| formula | case | method | Si-P Wiberg bond order (bond to the leaving group) | intrinsic atomic orbital charge on the central Si [e] | intrinsic atomic orbital charge on the leaving P [e] |
|---|---|---|---|---|---|
| the third intermediate in the aqueous oxidation of the Si-P bond of SiH2(OH)-PH2 (a cluster model of phosphorus-doped silicon) by H2SO5 | 3 further explicit waters, etchant at 1 mol/L, its parts already together, multistep oxidation; at this point: adduct after the oxidant has split | ωB97M-V/SMD//B3LYP-D4 | 0.39 | 1.22 | 0.72 |